Simulation summary

Compound; System; Functional; Remark; ⁷¹Ga quadrupole coupling constant (C_Q) [MHz]
amorphous indium gallium zinc oxide with an atomic ratio of In:Ga:Zn = 2:3:1; "Ga atom (bonded to 5 O; 2.76 Å from the defect) at an O vacancy (charge 0; the missing O was bonded to 2 In and 2 Ga; nearest metals Ga at 1.6 Å, In at 1.8 Å, In at 2.5 Å, Ga at 2.8 Å and Zn at 2.9 Å)"; HSE06 on r2SCAN geometries; "such values missed their lab check; a learned potential made the glass"; 15.2
a-Ga-Zn-O (cation ratio Ga:Zn = 2:1); "Ga atom (bonded to 4 O; 2.81 Å from the defect) at an O vacancy (charge 0; the missing O was bonded to 3 Ga; nearest metals Ga at 1.4 Å, Ga at 1.5 Å, Ga at 2.8 Å, Ga at 3.4 Å and Ga at 3.6 Å)"; HSE06 on r2SCAN geometries; "such values missed their lab check; a learned potential made the glass; includes a lasting rearrangement of the glass"; 17.6